Simulation summary

FeNi [P4/mmm], (110) face, t$_{film}$ = 6.9 Å by PBEsol → mean density of states in a window of roughly ±0.2 eV centred on E$_F$ 1.218 states/eV per atom, DOS spin polarization near E$_F$ -67.32 %, largest atomic spin magnetic moment 2.891 μ_B